Simulation summary

Q: What does LAK give for SrPt$_3$Cu$_2$ (space group P6/mmm, hexagonal)?
A: The E$_f$ is -0.63 eV atom⁻¹.